Computed values

| compound | space group | case | functional | remark | substitution energy E_sub [eV] |
|---|---|---|---|---|---|
| monoclinic calcium metavanadate | C2/m, No. 12 | oxygen-site germanium (Ge(O)) (site 3 of 3), site fraction 1/18 | SCAN | doubtful: it includes the strain energy of another functional's geometry | 4.92 |
| B27-titanium monoboride | - | boron-site oxygen (O(B)), site fraction 1/16 | DFT-r2SCAN | - | -1.52 |
| rhombohedral SrPdZnGa | R3m, No. 160 | strontium-site hafnium (Hf(Sr)), site fraction 1/8 | DFT-HSE06 | - | 1.74 |
| 1T-tantalum disulphide | - | tantalum-site platinum (Pt(Ta)), site fraction 1/9 | DFT-HSE06 | doubtful: it includes the strain energy of another functional's geometry | 2.70 |
| monoclinic MgCd₃Hg₂Te₆ | C2, No. 5 | mercury-site aluminum (Al(Hg)) (site 2 of 2), site fraction 1/6 | PET-MAD-S 1.6 (machine-learned potential) | - | -0.67 |
| orthorhombic In₃AlAs₂Sb₂ | Amm2, No. 38 | indium-site lead (Pb(In)) (site 2 of 2), site fraction 1/12 | PET-OMat-S (machine-learned potential) | - | 0.79 |
| monoclinic lanthanum orthoniobate | - | lanthanum-site yttrium (Y(La)), site fraction 1/4 | DFT-r2SCAN | - | -0.01 |
| cubic double perovskite strontium aluminum niobate | - | strontium-site indium (In(Sr)), site fraction 1/8 | DFT-PBEsol | - | 5.86 |